Task: estimate the SevenNet-l3i5 (machine-learned potential) result for a neutral Ir interstitial in hcp Ir in P63/mmc (36-atom cell, from the pure elements).
Answer: defect formation energy 7.1 eV

Task: estimate the DFT (PBEsol) result for a neutral vacant Si site (VSi) in B20 CoSi in #198 (32-atom cell, Si-rich).
Answer: defect formation energy 3.1 eV

Task: estimate the DFT (PBE) result for a neutral vacant Se site (VSe) in Cd2SSe in #160 (28-atom cell, from the pure elements).
Answer: defect formation energy 2.4 eV

Q: What does DFT-LDA give for a neutral native Ga interstitial (Ga_i) in beta-Ga2Se3 (30-atom cell, Se-rich) (remark: doubtful: it includes the strain energy of another functional's geometry)?
A: The defect formation energy is 2.9 eV.

Q: What does revTPSS give for a neutral Ti-on-Ta antisite defect (TiTa) in TiTaRe2 in #225 (32-atom cell, from the pure elements) (remark: doubtful: it includes the strain energy of another functional's geometry)?
A: The defect formation energy is 0.2 eV.

Task: estimate the DFT (PBEsol) result for a neutral vacant Cl site (VCl) in hexagonal LaCl3 (24-atom cell, La-rich).
Answer: defect formation energy 0.5 eV

Task: estimate the DFT-LDA result for a neutral Te vacancy (next to 6 Pb) in Pb5CdTe6 in P-1 (24-atom cell, from the pure elements).
Answer: defect formation energy 2.1 eV

Task: estimate the DFT (PBEsol) result for a neutral vacant Ge site (VGe) (next to 4 Si) in SnSi2Ge3 in #156 (24-atom cell, from the pure elements) (remark: doubtful: it includes the strain energy of another functional's geometry).
Answer: defect formation energy 2.6 eV